First-principles data

At the r²SCAN+rVV10 level, amorphous Si84C16 at 2.512 g/cm³ (remark: a learned potential made the glass) shows a c_v (harmonic, 500 K) of 0.868 J/(g K) and a c_v (harmonic, 600 K) of 0.899 J/(g K).